1. bare monoclinic HfO2(001), surface Hf atom (bonded to 5 O, and to F of the adsorbate; 0.9 Å below the adsorbate-free surface's top heavy atom; one of 2 alike) beside reacted XeF2 (split into Xe (on Hf) and 2 × F (on Hf)), coverage 0.95 per nm²: PBEsol ΔSCF on r2SCAN+rVV10 geometries (remark: its lab check passed, but had no case like this; the surface is metastable, as it has a lower form; other products may be lower; less sure for a transition metal in a compound) ΔE_B(Hf 4f7/2) relative to the substrate line -0.14 eV